When the (001) surface plane of orthorhombic YbVO3 (Pnma, #62) (10.3 Å film) is calculated with PET-OMat-S (machine-learned potential), the surface energy is 1.50 J/m².